Within LAK, ZnSi3P2 [I-4m2] is found to have a volume of 19.8 Å³/atom.
PdNi₂Fe₂As₄ [Cm] was studied in r2SCAN+rVV10, where its volume equals 15.2 Å³/atom.